Relaxed structures from a DFT study of interstitial N at the threading mixed (a+c) dislocation in AlN (P63mc)

They can include metastable forms and reference structures, such as a clean host or a free molecule. Learned potentials proposed many of the starting structures, and made any amorphous part.

The defect in the dipole's cell (Al336N337, charge -3), relaxed in r2SCAN:
673
Lattice="18.421 -18.8895 1.8583 18.7425 18.8895 -2.6399 0 0 9.9566" pbc="T T T"
N 21.311 8.985 -1.516
N 22.9 11.652 -1.524
N 16.699 11.782 -1.453
Al 27.485 7.226 -1.377
N 19.835 11.707 -1.403
Al 25.937 9.843 -1.246
Al 13.477 9.991 -1.206
N 18.541 14.438 -1.198
N 21.597 14.377 -1.248
N 15.397 14.613 -1.195
Al 24.438 7.195 -1.067
Al 26.077 4.554 -1.037
Al 15.1 7.233 -1.022
Al 22.874 9.867 -0.984
Al 16.635 9.961 -0.95
Al 24.465 12.514 -0.995
Al 18.25 7.235 -0.892
Al 21.365 7.204 -0.908
Al 19.779 9.907 -0.882
Al 15.125 12.766 -0.913
N 20.435 17.113 -0.935
N 17.378 17.21 -0.901
Al 16.827 4.534 -0.812
Al 19.953 4.528 -0.78
Al 23.039 4.513 -0.848
Al 18.298 12.631 -0.764
Al 21.409 12.574 -0.797
Al 31.359 1.212 -0.714
Al 24.84 1.833 -0.703
Al 34.484 1.036 -0.633
Al 18.669 1.832 -0.594
Al 21.757 1.821 -0.624
Al 20.113 15.299 -0.533
Al 17.034 15.386 -0.533
N 31.914 4.706 -0.221
Al 18.949 18.035 -0.218
Al 28.456 -3.55 -0.091
Al 9.442 0.456 -0.068
Al 33.418 3.701 -0.067
N 7.089 4.399 -0.022
Al 6.558 0.777 0.066
Al 3.501 0.871 0.084
Al 13.171 -3.679 0.246
N 8.816 7.062 0.269
Al 30.242 -6.165 0.356
Al 5.426 3.532 0.392
N 29.02 4.604 0.393
N 10.361 9.841 0.38
N 10.374 4.258 0.466
N 27.453 7.227 0.504
Al 8.618 3.431 0.596
N 11.959 7.105 0.617
N 25.904 9.867 0.639
Al 11.762 -6.379 0.73
N 8.726 -4.677 0.656
Al 7.18 6.192 0.683
N 13.512 9.955 0.712
N 7.174 -7.286 0.816
Al 30.607 3.768 0.774
N 26.064 4.541 0.844
N 24.421 7.199 0.82
N 13.673 4.415 0.947
Al 29.037 6.359 0.937
N 15.12 7.205 0.892
N 22.857 9.881 0.909
N 24.424 12.552 0.893
Al 10.25 -9.032 1.004
Al 10.276 -3.884 1.024
N 23.045 4.503 1.045
Al 10.359 6.123 1.014
N 18.265 7.219 1.013
N 21.367 7.201 0.989
N 16.661 9.941 0.959
N 19.782 9.908 1.019
N 15.171 12.732 0.996
N 32.756 -1.493 1.129
N 27.914 1.925 1.064
N 16.847 4.507 1.097
N 19.968 4.513 1.121
Al 11.927 8.983 1.135
Al 27.477 8.981 1.069
N 18.303 12.637 1.144
N 21.389 12.596 1.101
Al 8.744 -6.426 1.227
N 5.842 -4.584 1.192
N 31.35 1.479 1.179
N 24.849 1.814 1.196
N 29.563 -0.589 1.312
N 34.51 1.127 1.267
N 12.496 1.616 1.323
N 15.595 1.772 1.304
N 18.686 1.811 1.309
N 21.771 1.805 1.276
Al 25.993 6.322 1.327
Al 13.488 11.838 1.271
N 26.637 -0.857 1.433
Al 27.651 3.714 1.399
Al 13.55 6.273 1.392
Al 24.412 8.97 1.39
Al 15.058 9.053 1.434
N 20.108 15.338 1.365
N 17.117 15.423 1.362
N 7.809 -1.976 1.514
N 20.494 -0.9 1.507
N 23.569 -0.902 1.471
Al 12.152 3.45 1.526
Al 22.931 6.3 1.549
N 4.755 -1.837 1.63
N 11.316 -1.331 1.637
N 14.339 -0.987 1.634
N 17.418 -0.908 1.557
Al 24.624 3.62 1.633
Al 16.704 6.334 1.584
Al 19.833 6.321 1.631
Al 18.21 9.031 1.582
Al 21.329 8.99 1.565
Al 22.916 11.644 1.564
Al 16.679 11.75 1.609
N 22.323 -14.393 1.716
N 19.216 -14.327 1.744
N 19.206 -3.604 1.736
N 22.277 -3.616 1.69
N 25.36 -3.604 1.711
Al 32.332 -3.293 1.69
Al 34.361 -0.7 1.689
Al 15.314 3.597 1.704
Al 21.547 3.614 1.74
Al 19.829 11.693 1.675
N 18.94 18.085 1.678
Al 7.396 -3.756 1.752
N 28.456 -3.519 1.806
Al 31.33 -0.511 1.771
N 9.416 0.486 1.794
Al 26.459 0.969 1.83
Al 18.443 3.626 1.763
N 33.399 3.808 1.809
Al 21.59 14.356 1.839
Al 15.544 14.514 1.844
N 16.161 -14.257 1.911
N 24.063 -11.755 1.912
N 20.924 -11.688 1.871
N 22.522 -9.03 1.909
N 20.904 -6.316 1.851
N 24.01 -6.336 1.856
N 16.153 -3.624 1.863
Al 23.359 0.913 1.906
Al 29.506 1.273 1.862
Al 18.547 14.416 1.889
Al 18.84 -17.96 1.98
N 17.832 -11.637 1.989
N 25.658 -9.064 2.002
N 19.414 -8.989 1.956
N 17.823 -6.299 1.959
N 27.14 -6.311 1.969
Al 4.417 -3.646 2.01
N 6.569 0.816 1.956
Al 14.12 0.845 2.005
N 3.526 0.902 1.983
Al 17.186 0.91 1.979
Al 20.268 0.914 1.954
N 16.336 -8.968 2.145
N 13.145 -3.754 2.112
Al 22.075 -1.8 2.146
Al 25.166 -1.779 2.127
Al 28.269 -1.689 2.101
Al 33.023 2.031 2.052
Al 20.413 17.086 2.147
Al 20.729 -15.295 2.23
N 14.767 -6.335 2.197
Al 18.997 -1.794 2.191
Al 11.174 0.527 2.178
Al 17.358 17.174 2.194
Al 17.666 -15.241 2.32
N 14.774 -11.588 2.279
N 30.293 -6.274 2.275
Al 23.861 -4.511 2.34
Al 15.933 -1.815 2.279
Al 9.488 -1.48 2.342
Al 6.359 -1.019 2.297
N 5.45 3.567 2.299
Al 22.461 -12.624 2.421
Al 17.717 -4.5 2.447
Al 20.772 -4.507 2.35
Al 26.983 -4.463 2.411
Al 12.893 -1.966 2.402
Al 3.269 -0.92 2.365
Al 19.366 -12.578 2.463
Al 20.964 -9.907 2.503
Al 24.079 -9.946 2.524
N 13.261 -8.97 2.474
Al 19.382 -7.199 2.516
Al 22.471 -7.221 2.459
Al 25.599 -7.223 2.52
N 8.635 3.435 2.487
Al 17.888 -9.877 2.629
N 11.712 -6.345 2.608
Al 30.19 -4.342 2.577
N 30.452 3.707 2.563
N 7.203 6.207 2.591
Al 16.31 -12.534 2.669
N 11.726 -11.602 2.705
Al 27.215 -9.98 2.698
Al 16.333 -7.198 2.702
Al 28.733 -7.18 2.733
Al 14.708 -4.549 2.662
Al 8.194 1.596 2.654
Al 5.115 1.741 2.669
Al 2.034 1.81 2.685
N 10.152 -3.664 2.792
N 28.967 6.334 2.818
Al 14.836 -9.85 2.906
N 10.203 -9.004 2.884
Al 31.967 4.627 2.867
N 10.411 6.115 2.936
Al 13.291 -7.213 3.031
Al 7.09 4.367 3.042
N 27.426 8.961 2.953
Al 13.302 -12.482 3.088
N 8.692 -6.37 3.105
Al 11.706 -4.561 3.122
N 11.962 8.952 3.052
N 25.934 6.294 3.214
N 13.545 11.798 3.187
Al 11.785 -9.869 3.297
N 27.542 3.646 3.268
N 13.581 6.246 3.303
Al 8.789 7.07 3.331
N 15.088 9.03 3.347
N 24.374 8.956 3.28
N 12.138 3.451 3.419
N 22.889 6.278 3.444
Al 10.345 9.883 3.441
Al 10.263 -7.262 3.475
N 24.553 3.583 3.526
Al 10.411 4.297 3.548
Al 29.135 4.566 3.516
N 16.705 6.311 3.491
N 19.812 6.3 3.532
N 18.22 9.018 3.487
N 21.314 8.984 3.462
N 16.72 11.74 3.521
N 22.901 11.651 3.455
N 7.303 -3.669 3.617
N 32.686 -3.112 3.577
N 34.423 -0.586 3.552
N 31.376 -0.427 3.614
N 15.295 3.57 3.611
N 21.497 3.583 3.64
Al 27.501 7.204 3.599
N 19.839 11.705 3.575
N 26.391 0.926 3.734
N 29.451 1.221 3.726
N 18.41 3.598 3.668
Al 11.94 7.137 3.676
Al 25.943 9.836 3.732
N 21.592 14.378 3.733
N 15.462 14.455 3.727
Al 8.848 -4.637 3.773
N 23.301 0.876 3.807
Al 13.479 9.981 3.772
N 18.524 14.442 3.792
N 18.869 -17.92 3.884
Al 7.225 -7.276 3.913
N 4.368 -3.599 3.9
N 14.094 0.807 3.9
N 17.149 0.874 3.878
N 20.221 0.88 3.855
N 33.04 2.089 3.925
Al 26.09 4.55 3.944
Al 24.444 7.192 3.912
N 22.032 -1.832 4.047
N 25.132 -1.813 4.028
N 28.258 -1.718 4.001
Al 13.648 4.467 4.008
Al 15.101 7.228 3.957
Al 16.647 9.937 4.034
Al 22.877 9.866 3.995
Al 24.467 12.512 3.983
N 20.426 17.113 4.048
N 20.751 -15.262 4.131
N 18.953 -1.828 4.09
Al 32.838 -1.363 4.092
N 11.157 0.554 4.052
Al 23.042 4.513 4.13
Al 18.254 7.228 4.088
Al 21.368 7.203 4.071
Al 19.782 9.905 4.097
Al 15.148 12.676 4.076
N 17.341 17.197 4.099
N 17.679 -15.193 4.211
N 20.736 -4.531 4.248
N 23.836 -4.538 4.242
N 15.891 -1.855 4.175
N 9.434 -1.376 4.242
N 6.311 -0.964 4.199
Al 31.33 1.356 4.248
Al 27.875 1.976 4.194
Al 16.827 4.532 4.167
Al 19.955 4.526 4.199
Al 18.297 12.625 4.213
Al 21.409 12.573 4.183
N 22.47 -12.602 4.322
Al 5.858 -4.608 4.29
N 17.67 -4.528 4.339
N 26.974 -4.498 4.315
N 12.875 -2.022 4.28
N 3.236 -0.87 4.264
Al 24.836 1.832 4.277
N 19.366 -12.551 4.358
N 20.953 -9.899 4.401
N 24.079 -9.946 4.43
N 19.351 -7.208 4.41
N 22.451 -7.232 4.361
N 25.588 -7.246 4.433
Al 29.655 -0.573 4.405
Al 34.523 1.079 4.398
Al 12.498 1.689 4.393
Al 15.582 1.806 4.378
Al 18.67 1.83 4.385
Al 21.758 1.82 4.355
Al 20.099 15.298 4.448
N 17.865 -9.865 4.52
N 14.643 -4.584 4.545
N 30.188 -4.399 4.539
Al 23.572 -0.886 4.548
Al 26.663 -0.836 4.509
N 8.149 1.659 4.544
Al 16.978 15.369 4.479
Al 17.373 -17 4.608
N 16.299 -12.496 4.553
N 27.231 -9.996 4.612
N 16.286 -7.209 4.589
N 28.743 -7.212 4.647
Al 7.755 -2.05 4.614
Al 17.408 -0.883 4.635
Al 20.486 -0.883 4.584
N 5.085 1.788 4.568
N 2.011 1.857 4.584
Al 4.724 -1.869 4.709
Al 11.287 -1.211 4.734
Al 14.329 -0.943 4.711
N 31.866 4.703 4.727
Al 19.246 -14.362 4.828
Al 22.339 -14.42 4.791
N 14.796 -9.849 4.79
Al 19.203 -3.589 4.816
Al 22.279 -3.601 4.766
Al 25.385 -3.587 4.778
Al 18.922 18.03 4.753
N 13.231 -7.237 4.914
Al 20.905 -6.304 4.929
Al 24.009 -6.319 4.929
Al 16.156 -3.6 4.949
Al 28.561 -3.536 4.86
Al 9.444 0.456 4.91
Al 33.398 3.739 4.92
Al 16.21 -14.299 5.008
N 13.256 -12.476 4.959
Al 24.058 -11.759 4.982
Al 20.936 -11.7 4.951
Al 19.426 -8.988 5.038
Al 22.522 -9.024 4.984
Al 17.831 -6.289 5.043
Al 27.137 -6.28 5.048
N 11.618 -4.639 4.989
Al 6.561 0.777 5.045
N 7.09 4.4 4.956
Al 17.863 -11.654 5.075
Al 25.645 -9.048 5.07
Al 3.507 0.872 5.064
N 11.736 -9.884 5.179
Al 16.361 -8.972 5.235
Al 13.171 -3.68 5.225
N 8.816 7.063 5.245
Al 14.788 -6.32 5.292
Al 30.287 -6.153 5.3
N 10.364 9.846 5.348
Al 14.822 -11.621 5.377
N 10.204 -7.291 5.354
Al 5.427 3.533 5.371
N 10.373 4.258 5.443
N 29.045 4.56 5.374
Al 32.24 -3.414 5.471
N 27.457 7.216 5.476
Al 13.303 -8.992 5.569
N 8.726 -4.68 5.634
Al 8.619 3.431 5.574
N 11.958 7.105 5.594
N 25.906 9.863 5.616
Al 11.762 -6.382 5.708
Al 7.181 6.193 5.66
N 13.506 9.954 5.693
Al 11.787 -11.642 5.813
N 7.177 -7.292 5.794
N 26.083 4.524 5.826
N 24.427 7.193 5.799
N 32.754 -1.453 5.914
Al 30.624 3.689 5.851
N 13.672 4.415 5.925
Al 29.039 6.328 5.905
N 15.12 7.206 5.871
N 16.659 9.944 5.943
N 22.858 9.88 5.888
N 24.422 12.551 5.871
Al 10.255 -9.038 5.983
Al 10.276 -3.888 6.002
N 31.218 1.847 6.032
N 23.049 4.501 6.024
Al 10.358 6.123 5.992
N 18.266 7.22 5.993
N 21.368 7.2 5.967
Al 27.478 8.972 6.044
N 19.781 9.909 5.997
N 15.142 12.71 5.989
N 27.941 1.875 6.084
N 16.847 4.507 6.075
N 19.97 4.513 6.1
Al 11.924 8.982 6.116
N 18.294 12.632 6.118
N 21.385 12.596 6.08
Al 8.745 -6.43 6.206
N 5.841 -4.586 6.171
N 24.854 1.808 6.176
N 29.662 -0.687 6.296
N 34.478 1.111 6.296
N 12.495 1.616 6.301
N 15.595 1.772 6.282
N 18.687 1.811 6.287
N 21.772 1.805 6.255
Al 26.001 6.311 6.304
Al 13.469 11.838 6.265
N 20.077 15.335 6.345
N 23.571 -0.903 6.447
N 26.642 -0.867 6.406
Al 27.676 3.68 6.386
Al 13.55 6.273 6.371
Al 24.414 8.967 6.367
Al 15.056 9.055 6.414
N 17.018 15.395 6.378
N 17.373 -16.934 6.507
N 7.808 -1.977 6.492
N 17.418 -0.908 6.535
N 20.495 -0.899 6.484
Al 12.152 3.45 6.504
Al 22.933 6.298 6.526
Al 21.329 8.991 6.543
Al 22.914 11.644 6.543
N 4.751 -1.838 6.609
N 11.317 -1.331 6.616
N 14.34 -0.987 6.613
Al 24.631 3.615 6.609
Al 16.704 6.335 6.563
Al 19.834 6.321 6.609
Al 18.208 9.034 6.563
Al 16.666 11.765 6.595
N 18.912 18.08 6.647
N 22.325 -14.392 6.694
N 19.22 -14.32 6.723
Al 7.396 -3.758 6.731
N 19.206 -3.604 6.713
N 22.279 -3.616 6.666
N 25.363 -3.608 6.678
Al 34.253 -0.745 6.688
Al 15.314 3.597 6.682
Al 18.444 3.627 6.741
Al 21.549 3.613 6.718
Al 19.823 11.696 6.652
N 20.925 -11.686 6.85
N 20.905 -6.316 6.829
N 24.012 -6.337 6.835
N 16.153 -3.624 6.841
N 28.454 -3.551 6.75
N 9.415 0.484 6.772
Al 26.464 0.956 6.814
Al 29.611 1.157 6.804
N 33.382 3.833 6.797
Al 21.572 14.358 6.814
Al 15.332 14.546 6.797
N 16.159 -14.245 6.893
N 24.063 -11.754 6.89
N 19.414 -8.987 6.934
N 22.523 -9.03 6.887
N 17.822 -6.299 6.937
N 6.568 0.815 6.934
Al 20.269 0.914 6.932
Al 23.36 0.911 6.884
Al 18.498 14.412 6.858
Al 18.854 -17.953 6.962
N 17.832 -11.633 6.967
N 25.657 -9.064 6.979
N 27.14 -6.316 6.959
Al 4.414 -3.647 6.989
Al 31.247 -1.388 6.989
Al 14.12 0.845 6.983
N 3.522 0.901 6.962
Al 17.186 0.91 6.957
Al 32.934 2.047 6.987
N 16.334 -8.968 7.124
N 13.144 -3.754 7.09
Al 22.075 -1.8 7.123
Al 25.163 -1.783 7.1
Al 28.249 -1.714 7.057
Al 20.393 17.086 7.119
Al 20.731 -15.292 7.209
N 14.766 -6.335 7.175
N 30.314 -6.269 7.2
N 31.391 -3.287 7.199
Al 18.997 -1.794 7.169
Al 11.173 0.527 7.156
Al 17.33 17.162 7.153
Al 17.668 -15.226 7.304
N 14.766 -11.59 7.259
Al 20.772 -4.506 7.328
Al 23.86 -4.511 7.315
Al 15.933 -1.815 7.257
Al 9.488 -1.482 7.32
Al 6.356 -1.02 7.276
Al 3.261 -0.921 7.345
N 5.449 3.565 7.277
Al 19.366 -12.573 7.442
Al 22.461 -12.623 7.399
Al 22.472 -7.221 7.439
Al 17.717 -4.499 7.425
Al 26.966 -4.465 7.393
Al 12.893 -1.965 7.38
Al 20.965 -9.905 7.482
Al 24.079 -9.947 7.503
N 13.257 -8.971 7.452
Al 19.383 -7.198 7.494
Al 25.597 -7.228 7.508
N 8.634 3.433 7.465
Al 16.309 -12.525 7.649
Al 17.888 -9.875 7.608
N 11.71 -6.344 7.586
Al 14.708 -4.549 7.64
Al 8.193 1.594 7.632
Al 5.112 1.739 7.648
N 30.436 3.838 7.636
N 7.201 6.202 7.568
N 11.719 -11.602 7.688
Al 27.218 -9.978 7.674
Al 16.332 -7.198 7.68
Al 28.748 -7.179 7.718
Al 30.022 -4.422 7.676
Al 2.026 1.806 7.663
N 10.15 -3.664 7.77
N 28.941 6.379 7.787
Al 14.832 -9.851 7.883
N 10.201 -9.004 7.863
Al 31.972 4.678 7.87
N 10.411 6.111 7.915
N 27.418 8.975 7.93
Al 13.289 -7.213 8.009
Al 7.088 4.364 8.02
N 11.962 8.945 8.034
Al 13.289 -12.496 8.061
N 8.691 -6.37 8.084
Al 11.704 -4.56 8.1
N 25.929 6.299 8.193
N 13.52 11.816 8.183
Al 11.781 -9.871 8.279
N 32.463 -3.173 8.254
N 27.533 3.655 8.251
N 13.583 6.246 8.281
Al 8.785 7.062 8.309
N 15.085 9.039 8.324
N 24.371 8.958 8.258
N 12.139 3.451 8.398
N 22.886 6.278 8.422
Al 10.335 9.857 8.424
Al 10.261 -7.263 8.454
N 24.548 3.582 8.502
Al 10.412 4.295 8.527
Al 29.086 4.634 8.494
N 16.704 6.314 8.468
N 19.809 6.304 8.51
N 18.211 9.03 8.467
N 7.299 -3.67 8.595
N 34.296 -0.691 8.59
N 15.295 3.57 8.589
N 18.409 3.599 8.645
N 21.495 3.584 8.618
N 31.325 -0.601 8.694
N 26.399 0.925 8.713
N 29.501 1.206 8.694
Al 11.942 7.133 8.656
Al 8.845 -4.636 8.752
N 20.22 0.881 8.833
N 23.301 0.878 8.785
N 18.857 -17.922 8.862
Al 7.224 -7.278 8.89
N 4.358 -3.6 8.879
N 14.094 0.807 8.878
N 17.149 0.875 8.856
N 32.987 2.053 8.878
N 22.022 -1.831 9.024
N 25.107 -1.812 9.003
N 28.203 -1.74 8.962
N 11.155 0.554 9.031
Al 13.649 4.467 8.986
N 20.748 -15.265 9.11
N 18.949 -1.827 9.067
Al 27.901 1.981 9.126
N 17.673 -15.194 9.194
N 20.726 -4.531 9.225
N 23.807 -4.539 9.217
N 15.889 -1.855 9.153
Al 32.743 -1.608 9.212
N 9.432 -1.376 9.22
N 6.306 -0.964 9.177
N 3.224 -0.872 9.243
N 19.366 -12.552 9.336
N 22.469 -12.604 9.3
N 22.448 -7.235 9.34
Al 5.852 -4.608 9.268
N 17.668 -4.527 9.317
N 26.884 -4.497 9.294
N 12.874 -2.021 9.258
N 20.953 -9.9 9.38
N 24.077 -9.95 9.409
N 25.581 -7.253 9.414
N 19.35 -7.208 9.389
Al 29.572 -0.596 9.399
Al 12.498 1.689 9.371
Al 15.581 1.807 9.356
N 16.301 -12.49 9.533
N 17.866 -9.863 9.499
N 14.642 -4.583 9.523
N 29.842 -4.597 9.46
Al 23.558 -0.883 9.528
Al 26.634 -0.838 9.491
N 8.146 1.658 9.522
N 5.08 1.787 9.546
Al 17.354 -17.005 9.587
N 27.225 -10.013 9.588
N 28.725 -7.272 9.626
N 16.287 -7.205 9.567
Al 7.752 -2.049 9.592
Al 17.406 -0.883 9.614
Al 20.481 -0.882 9.563
N 2 1.852 9.562
Al 22.263 -3.6 9.745
Al 4.716 -1.869 9.686
Al 11.286 -1.21 9.711
Al 14.328 -0.943 9.689
Al 19.242 -14.363 9.807
Al 22.337 -14.422 9.769
N 14.799 -9.837 9.767
Al 19.198 -3.588 9.795
Al 25.338 -3.584 9.764
N 13.26 -12.444 9.938
Al 20.936 -11.701 9.929
N 13.231 -7.233 9.892
Al 20.903 -6.304 9.907
Al 24.006 -6.319 9.906
Al 16.155 -3.599 9.927
Al 16.206 -14.294 9.984
Al 24.057 -11.762 9.96
Al 25.646 -9.052 10.047
Al 19.427 -8.987 10.016
Al 22.521 -9.026 9.962
Al 17.832 -6.287 10.021
Al 27.143 -6.28 10.009
N 11.618 -4.637 9.968
Al 17.865 -11.652 10.055
N 11.734 -9.871 10.159
Al 16.364 -8.967 10.213
N 10.202 -7.285 10.333
Al 14.788 -6.318 10.27
Al 14.829 -11.606 10.351
Al 13.304 -8.987 10.547
Al 11.778 -11.629 10.782
N 17.349 -16.957 11.479
